Calculated properties

HSE06@PBE predicts that the monoclinic SiGe2N4(010) surface [P21/m, #11] (6.0 Å thick layer) has an ionisation energy of 7.01 eV.